First-principles data

Compound  Symmetry  System  Theory  Result
WMoCo8Al2  P3m1  -  DFT-PBEsol  formation enthalpy -0.11 eV atom⁻¹
rhombohedral HfZrSnSe6  R-3, #148  R-3 ordering, 100% unlike pairs  HSE06+D3  atomic volume 26.4 Å3/atom